Computed values

Q: What does r2SCAN meta-GGA give for a chemically disordered alloy of Co0.733Ru0.267Ga (Pm-3m)?
A: The mixing energy is 1.7 meV/atom, the interaction parameter is 0.017 eV per shared site, the density is 9.55 g/cm³ and the volume above Vegard's law is 0.3 %.

Q: What does r2SCAN meta-GGA give for the (0001) surface plane of AISe (R-3m) (terminated by half a layer of In over Se)?
A: The outer atoms move out from slab middle (In) is -1.95 Å.

Q: What does r2SCAN meta-GGA give for an aluminum–aluminum defect pair (AlHf–AlHf) in ordered Hf0.5Zr0.5O2 (Pc) (compositionally ordered alloy) (remark: the host may rearrange around Al_Hf–Al_Hf(0))?
A: The binding energy (positive if they attract) (Al_Hf(0) + Al_Hf(0) → Al_Hf–Al_Hf(0)) is 1.05 eV.

Q: What does r²SCAN+rVV10 with HSE06 band edges give for Sm on W's site in W3Se4S2 (P-6m2) (site 1a at 0 0 0, in the growth that favours it most) (remark: further charges may be stable; The perfect crystal gains by a distortion that a defect or a carrier set off in another calculation, so it is probably unstable at 0 K, and these numbers are for the undistorted form)?
A: The formation energy with Fermi level at valence band top (charge 0) is 4.00 eV and the formation energy with Fermi level at valence band top (charge -1) is 4.11 eV.

Task: estimate the r2SCAN meta-GGA result for the (001) surface of Ca4YIn5 (P4/mmm) (ending in In over Y and, on the other side, ending in Ca over In, Ca, In, Ca, In and Ca).
Answer: mean surface energy 0.87 J/m² and mean tensile surface stress averaged over directions 0.6 N/m

Task: estimate the r²SCAN with HSE06 band edges result for tellurium incorporated on the antimony sublattice (TeSb) in arsenopyrite-type rhodium diantimonide (4e site at (0.35, 0.64, 0.13), most favorable growth conditions for the defect).
Answer: formation energy with Fermi level in mid gap 0.13 eV

Task: estimate the r²SCAN with HSE06 band edges result for nitrogen incorporated on the sulfur sublattice (NS) in hafnium(IV) sulfide (Fd-3m).
Answer: unpaired electrons (charge +2) 1, unpaired electrons (charge +1) 0.00 and unpaired electrons (charge -1) 0.00

Q: What does r²SCAN with HSE06 band edges give for carbon incorporated on the oxygen sublattice (CO) in rhombohedral dysprosium oxide fluoride (remark: further charges may be stable; 4f levels left out)?
A: The transition level above valence band (-1/-2) is 4.29 eV and the transition level below conduction band (-1/-2) is 2.37 eV.

Task: estimate the r2SCAN meta-GGA result for the (001) surface plane of CaC2-type barium dioxide (terminated by O over Ba, from the bulk band edges).
Answer: electron affinity 1.89 eV

Q: What does r2SCAN meta-GGA give for a vacancy–calcium defect pair (VO–CaZr) in monoclinic zirconium(IV) oxide (P2_1/c)?
A: The lowest energy found relative to the nearest pair (charge 0, 4.91 Å apart) is 0.86 eV and the lowest energy found relative to the nearest pair (charge 0, 5.02 Å apart) is 0.87 eV.

Task: estimate the r²SCAN with HSE06 band edges result for a native strontium interstitial (Sr_i) in Sr3B2S6 (C2/c) (remark: further charges may be stable).
Answer: transition level above valence band (+2/+1) 2.05 eV, transition level below conduction band (+2/+1) 1.25 eV, transition level above valence band (+1/0) 2.67 eV and transition level below conduction band (+1/0) 0.63 eV

Task: estimate the r²SCAN with HSE06 band edges result for a missing nitrogen atom (VN) in rock-salt scandium(III) nitride (optimal growth conditions for forming the defect) (remark: further charges may be stable; Its formation energy is below zero at every Fermi level, so either the crystal takes up this defect in bulk, or a competing phase that would limit it isn't listed).
Answer: formation energy with Fermi level in mid gap -1.40 eV

Task: estimate the HSE06 hybrid DFT result for B on N's site next to Mg on B's site in h-BN (P63/mmc).
Answer: binding energy (positive if they attract) (B_N(0) + Mg_B(+1) → B_N–Mg_B(+1)) 5.00 eV, binding energy (positive if they attract) (B_N(0) + Mg_B(0) → B_N–Mg_B(0)) 3.34 eV and binding energy (positive if they attract) (B_N(0) + Mg_B(-1) → B_N–Mg_B(-1)) 2.28 eV

Q: What does r²SCAN+rVV10 with HSE06 band edges give for chlorine incorporated on the sulfur sublattice (ClS) in Rb2GeS3 (C2/m) (4i Wyckoff site with reduced coordinates (0.39, 0, 0.59))?
A: The emission width at 300 K (hole capture at charge 0) is 0.63 eV.

Task: estimate the r²SCAN+rVV10 result for a neutral missing selenium atom (VSe) in alpha-dibismuth triselenide (Se-rich growth conditions, 6c site at fractional coordinates (0, 0, 0.21)).
Answer: unrelaxed formation energy 2.03 eV and change of net moment 0.0 μB

Q: What does r2SCAN meta-GGA give for the (100) surface plane of Ca5Mg4Rh4 (I4/m) (terminated by half a layer of Ca over Rh)?
A: The outer atoms move out from slab middle (Ca) is 0.07 Å.

Task: estimate the r²SCAN+rVV10 with HSE06 band edges result for molybdenum at an interstitial site (Mo_i) in zinc telluride (F-43m).
Answer: zero phonon line (hole capture at charge 0) 1.29 eV, relaxation energy (hole capture at charge 0) 0.20 eV, mean phonon energy (hole capture at charge 0) 17 meV, lower bound on the Huang Rhys factor (hole capture at charge 0) 11.5, classical barrier to nonradiative capture (hole capture at charge 0) 1.47 eV and emission peak if radiative (hole capture at charge 0) 1.09 eV

Q: What does r²SCAN+rVV10 give for the (010) surface plane of Sr3P4 (Fdd2) (terminated by SrP over SrP2)?
A: The surface energy is 0.73 J/m².

Q: What does r²SCAN with HSE06 band edges give for silicon incorporated on the boron sublattice (SiB) in BaAl2O(BO3)2 (R32) (optimal growth conditions for forming the defect)?
A: The formation energy with Fermi level at valence band top (charge +1) is -1.13 eV, the formation energy with Fermi level at valence band top (charge 0) is 2.09 eV and the formation energy with Fermi level at valence band top (charge -1) is 6.66 eV.

Q: What does r2SCAN meta-GGA give for a neutral Tm vacancy in rock-salt TmAs (Fm-3m) (Tm-rich)?
A: The formation energy is 6.60 eV.

Task: estimate the r2SCAN meta-GGA result for Y at infinite dilution in Cu3Au-type Mn3Ge (remark: it replaces Mn; with a chemical potential of -0.05 eV for the replaced atom).
Answer: heat of solution from its element 0.92 eV

Q: What does r²SCAN with HSE06 band edges give for S on O's site in BaTe2O6 (Cmcm) (site 4c at 0 0.73 0.25, in the growth that favours it most) (remark: further charges may be stable)?
A: The formation energy with Fermi level at valence band top (charge +2) is 2.96 eV, the formation energy with Fermi level at valence band top (charge +1) is 3.89 eV and the formation energy with Fermi level at valence band top (charge 0) is 4.91 eV.

Task: estimate the r2SCAN meta-GGA result for the (0001) surface of BaMg2FeH8 (P-3m1) (ending in 3 H over Mg, from the bulk band edges).
Answer: ionization energy 4.43 eV

Q: What does r²SCAN with HSE06 band edges give for fluorine incorporated on the oxygen sublattice (FO) in ordered Hg0.5Cd0.5O (R-3m) (atomic chemical potentials pinned by the products of host decomposition) (remark: further charges may be stable)?
A: The formation energy with Fermi level in mid gap is 0.54 eV.